First-principles data

compound & space group & method & E$_{form}$ [eV/atom] \\
\hline
VWGe$_4$ & P4/mmm & DFT-PBE & -0.04 \\
Hf$_4$Si$_3$GeS$_4$ & I$\bar{4}$2m & DFT (LDA) & -1.32 \\
RhIrAgCu & P3m1 & optB88-vdW & 0.14 \\
MoCu & P4/nmm & PET-OMAD-S (machine-learned potential) & 0.23 \\